Calculations on a C atom (bonded to H, 2 C and Hf; one of 5 alike) of intact adsorbed HfCp(NMe2)3 on Pt(111) (clean surface) (surface coverage 0.94 nm⁻²) with r2SCAN+rVV10 yield a C-H bond distance of 1.08 Å, a length of the shortest carbon–carbon bond of 1.40 Å, a longest C–C bond length of 1.42 Å, a C-Hf bond distance of 2.59 Å and a height z (z = 0 at the top heavy atom of the adsorbate-free surface) of 5.2 Å. With r2SCAN+rVV10//rev-vdW-DF2, we obtain for AlI* → Al* + I* bond scission on Al/Co-terminated CoAl (110) pre-covered with 5.5 P nm⁻² (supercell area of 0.91 nm²) (remark: the same calculation in rev-vdW-DF2 missed its lab check on clean surfaces' barriers; the energy of spin polarization is rev-vdW-DF2's; the program warned about an electronic state; the slab's lower magnetic state isn't used) an activation energy (Ea) relative to the adsorbed reactant state of 1.20 eV. With RPBE ΔSCF on r2SCAN+rVV10 geometries, we obtain for a C atom (bonded to 2 H, N and C; one of 4 alike) of intact adsorbed Hf(NEtMe)4 on TiSi2(001) (Strukturbericht C54, clean surface) (surface coverage 0.64 nm⁻²) (remark: not checked against measurements; the thin slab distorts; the surface is metastable, as it has a lower form; the hole is probably overscreened in this small cell; a charge-transfer final state, so the main line may lie higher) a core-level C 1s binding-energy shift (relative to C bonded to 2 H, N and C in gaseous Hf(NEtMe)4, after adding the adsorbate-free surface's work function) of -0.47 eV. Calculations on Mg_2 on bare Si(100)-p(2×2) with tilted (buckled) dimers (most stable three-dimensional or standing geometry) with r2SCAN+rVV10 yield a shortest Mg-Mg distance in the cluster of 3.09 Å, a shortest distance to a surface Si atom of 2.64 Å, a cluster charge by Bader (QTAIM) partitioning of 1.35 e, a net Hirshfeld spin moment of the cluster of 0.0 μ_B and a binding energy of the cluster to the surface, relative to the free cluster in the same frozen geometry (positive if bound) of 2.45 eV. Calculations on an O atom (bonded to 1 In, 1 Ga and 2 Zn at 1.89 to 2.36 Å) in amorphous InGaZnO_x (In/Ga/Zn molar ratio 2/1/2) (melt-quench model no. 5, without defects) with r2SCAN (remark: such values missed their lab check; a learned potential made the glass) yield a NQCC C_Q for ¹⁷O of 2.88 MHz and a ηQ of 0.71. Calculations on the N–Na complex (NO–NaZn) in wurtzite ZnO [#186] (charge -1, spin 1/2, about C3v symmetry, nucleus: Zn with 4 O at 1.97 to 2.00 Å, 2.89 Å from the atom with the most spin) with HSE06 yield a quadrupole coupling constant of ⁶⁷Zn of 6.11 MHz, a quadrupolar asymmetry parameter ηQ of 0.00, a spin-up minus spin-down electron count in the atom's Voronoi cell of 0.004 electrons, a Ns↑ − Ns↓ in the atom's PAW sphere of -0.001 electrons, a p-orbital spin population in the atom's PAW sphere of -0.002 electrons and an integrated d spin density inside the atomic PAW sphere of 0.003 electrons. Calculations on H3PO4-mediated Si–N bond hydrolysis in SiF3–N(CH3)2 (SiCN cluster model) in water (3 added explicit waters, c(etchant) = 1 mol/L, along the associative path) with ωB97M-V/C-PCM//B3LYP-D4 (remark: this method missed its lab check) yield a Gibbs energy change ΔG for forming the prereaction complex from the separated reactants at 25 °C of 28.3 kJ/mol, a G_rel of the Si–O bond-forming, H-transfer transition state TS1 (25 °C, zero at separated reactants) of 37.5 kJ/mol, a ΔG of the first intermediate (adduct) vs. separated reactants at 25 °C of -46.4 kJ/mol, a G(TS2) − ΣG(isolated reactants) for the Si–O bond-forming step at 25 °C of -19.2 kJ/mol, a Gibbs free energy of the second intermediate (adduct) relative to the separated reactants at 25 °C of -61.9 kJ/mol and a Gibbs energy ΔG at 25 °C of the third TS referenced to the separated reactants (Si–O bond rupture accompanied by 2 hydrogen transfers) of -1.8 kJ/mol. With r2SCAN+rVV10, we obtain for the band of the C-C stretch of CH bonded to two C (mixed with the bend of CH bonded to two C and Co; the highest in wavenumber of 4 such; 2 modes per cell) at the reacting site after the step aniline → NHPh* + H* (aniline dissociates at a bond to H) on bare Co(0001) (0.8 nm² cell) (remark: not checked against measurements; the product may have lower forms) an IR intensity per cell with the field normal to the surface of 1.2 km/mol. With ωB97M-V/SMD//B3LYP-D4, we obtain for In–O bond cleavage by HF in the indium silicate cluster model In(OH)2(H2O)-OSi(OH)3 in aqueous solution (3 additional explicit water molecules, 1 M etchant, pathway in which the metal first binds the incoming group) (remark: this method missed its lab check; includes the metal's uptake of water; the metal may hold too few waters; forms with a further bridge, which can be much lower, were left out) a G(product complex) − G(separated reactants) at 25 °C of -47.4 kJ/mol. With HSE06, we obtain for Nb replacing Pb (NbPb) in orthorhombic ZrPbO3 (site 4h, CN = 8 (O), ⟨d⟩ = 2.73 Å, elemental chemical-potential references) (remark: a hybrid suits this metal reservoir poorly; not checked against measurements) a defect formation energy at mid-gap of -2.66 eV, a ground-state defect charge for EF − EV = Eg/2 of 3 e, an energy of formation for net charge +3 with the electron chemical potential at the VBM of -8.55 eV, an energy of formation for net charge +2 with the electron chemical potential at the VBM of -5.88 eV and an energy of formation for net charge +1 with the electron chemical potential at the VBM of -3.10 eV. With r2SCAN, we obtain for the Si–vacancy complex (SiIn–VP) in zinc-blende InP [#216] (charge 0, Cs symmetry, local vibrational mode: the highest of 6) a proportion of the vibrational mode's kinetic energy localised on the silicon of the defect of 0.40, a squared amplitude of the normalised mass-weighted eigenvector on a P atom 2.36 Å from the defect Si, larger of 2 such values of 0.28, a squared amplitude of the normalised mass-weighted eigenvector on a P atom 2.36 Å from the defect Si, smaller of 2 such values of 0.25 and a vibration angle of the defect's Si atom from a ⟨110⟩ direction of 1 °. Calculations on the reaction Zr(C2H5)2* + F* + C2H6(g) → Zr(C2H5)3* + HF(g) at a top Zr atom (originally bonded to 6 F) on amorphous ZrF4 (1.39 nm² supercell) with RPBE//r2SCAN+rVV10 (remark: not checked against measurements; one site of one small amorphous model) yield a reaction energy for uptake of the ligand of 3.44 eV. Calculations on NbN [#225] (under uniaxial strain perpendicular to (111), in-plane lattice parameters fixed) with r2SCAN (remark: not checked against measurements; in r2SCAN the structure is unstable, or nearly so, even before it's strained; another distortion may set in much earlier; earlier instabilities weren't tested) yield a uniaxial-strain ideal strength σ_ideal at the first Cauchy stress maximum of 85.3 GPa, an ε_eng at peak tensile stress of 54 % and an ideal strength divided by the uniaxial-strain modulus of 0.208. Calculations on Nb on Al's site in α-Al2O3 [R-3c] (charge -1, spin 3/2, about C3 symmetry, nucleus: O with 3 Al at 1.81 to 1.98 Å and 1 Nb at 2.16 Å, 2.16 Å from the atom with the most spin, mean of 3 alike) with PBEsol on HSE06 geometries yield a ¹⁷O isotropic hyperfine coupling constant of -0.94 MHz, a ¹⁷O anisotropic HFCC A_aniso (A∥ = A_iso + 2A_aniso) of 1.36 MHz, a ¹⁷O CQ of 2.33 MHz and a spin-up minus spin-down electron count in the atom's Voronoi cell of 0.086 electrons. With TASK, we obtain for an O vacancy near the interface of Al2SiO5 on GaN(0001) (3.0 Å into the amorphous Al2SiO5 from interface 1, the Ga face, (0001), of GaN against Al2SiO5, at a site bonded to 1 Al + 1 Si) (remark: one site in one model; shallow levels aren't counted; includes a wider rearrangement of the stack; a lower structure may be missing) an equilibrium trap charge state with the Fermi level at Ev of GaN of 2 e and a stable defect charge state at EF = EC of GaN of 0.00 e. With harmonic transition-state theory on RPBE//rev-vdW-DF2, we obtain for the surface reaction CH3CH2CHC(a) → CH3CHCHC(a) + H(a) on the Si termination of HfSi(210) (unit cell axes b < c < a) a 200 °C forward rate constant, log10(k/s⁻¹) of 7.4, a 300 °C forward rate constant, log10(k/s⁻¹) of 8.3, a 400 °C forward rate constant, log10(k/s⁻¹) of 9.0 and a log10 of the backward rate constant in site⁻¹ s⁻¹ at 300 °C and unit coverages of 8.6.